Simulation summary

Task: estimate the DFT-PBE result for a two-dimensional crystal of 2H-MoTe2 [P63/mmc] (1-layer-thick film).
Answer: electron band mass 0.53 m₀

Task: estimate the r2SCAN+D4+SOC result for a two-dimensional crystal of PbFCl-type FISr (1-layer-thick film).
Answer: electron band mass 0.43 m₀

Task: estimate the DFT-PBE result for Al2As4BGa [P-42m].
Answer: electron band mass 0.22 m₀

Q: What does DFT-PBE give for a two-dimensional crystal of BN [P-6m2] (1-layer-thick film) (remark: doubtful)?
A: The electron band mass is 0.82 m₀.

Task: estimate the DFT-PBE result for Na2NbO6Ta [Fm-3m] (remark: doubtful).
Answer: electron band mass 0.41 m₀

Task: estimate the DFT-PBE result for CsI6Li4Rb [C2/m].
Answer: electron band mass 0.32 m₀

Task: estimate the DFT-PBEsol result for ScInN2 [P3m1].
Answer: electron band mass 0.20 m₀

Task: estimate the mBJ result for AlO3Sc [Imma].
Answer: electron band mass 2.10 m₀

Q: What does DFT (LDA) give for a two-dimensional crystal of ordered W0.5Mo0.5Se2 [Pmma] (1-layer-thick film)?
A: The electron band mass is 0.44 m₀.

Q: What does mBJ give for ordered Mg0.25Zn0.75O [Pm]?
A: The electron band mass is 0.37 m₀.

Task: estimate the rev-vdW-DF2 result for ordered In0.5Al0.5Te [P-6m2].
Answer: electron band mass 0.31 m₀

Q: What does DFT-PBEsol give for As2Ga2In3P3 [Cm]?
A: The electron band mass is 0.03 m₀.

Q: What does DFT-PBEsol give for AlGaIn6P8 [Pm]?
A: The electron band mass is 0.08 m₀.

Task: estimate the DFT (LDA) result for AlInO3 [R3c].
Answer: electron band mass 0.30 m₀

Q: What does DFT-PBE give for BaHf2O6Sr [I-42m]?
A: The electron band mass is 0.63 m₀.

Q: What does DFT (LDA) give for AlIn2N5Sc2 [Imm2] (remark: doubtful)?
A: The electron band mass is 0.19 m₀.

Task: estimate the rSCAN result for C4GaInMg2Sc2 [I-42m].
Answer: electron band mass 0.26 m₀

Task: estimate the PBEsol+D3(BJ) result for Br2CsI2KRb2 [I-4m2].
Answer: electron band mass 0.35 m₀

Task: estimate the GLLB-SC result for Cd2MgS4Zn [P3m1].
Answer: electron band mass 0.21 m₀

Q: What does DFT-r2SCAN give for HfN4Zr2 [I-42d]?
A: The electron band mass is 0.59 m₀.

Q: What does PBE+D3(BJ) give for As7S12Sb [Pm]?
A: The electron band mass is 0.36 m₀.

Task: estimate the WC result for ordered In0.25Al0.75P [Cm].
Answer: electron band mass 0.40 m₀

Task: estimate the DFT (LDA) result for Cl2HfN2Ti [Pmm2] (remark: doubtful).
Answer: electron band mass 0.45 m₀

Q: What does DFT (LDA) give for Cu2InGaW4O16 [C2] (remark: doubtful)?
A: The electron band mass is 1.92 m₀.